[transition-state theory on HSE06-D3(BJ)//r2SCAN+rVV10] amorphous SiO2 surface with an OH density of 4.1 nm⁻², reaction [C8H10O2Si]H* + RuO4 → [C8H10O2Si]ORuO2(OH)* at a full inhibitor layer of trimethoxy(phenyl)silane (bound by SiPh(OMe)3 + H* → SiC8H11O2* + CH4O; 2.1 per nm²), less one molecule per cell,, surface cell area 1.45 nm², p = 10 Pa (remark: not checked against measurements; a lower path may exist; its electronic state is in doubt; one patch of a glass that a learned potential made; the reference layer relaxed to a lower form; the slab has a lower form; with estimated vibrations): Arrhenius activation energy Ea with the adsorbed state as initial state, T = 250 °C = 1.04 eV, log10 of the surface reaction rate constant relative to the adsorbed state, k in s⁻¹, T = 250 °C = 1.7, log10(k_−1/s⁻¹) for the reverse step at 250 °C = -14.0, base-10 logarithm of the reactive sticking coefficient, 250 °C = -8.3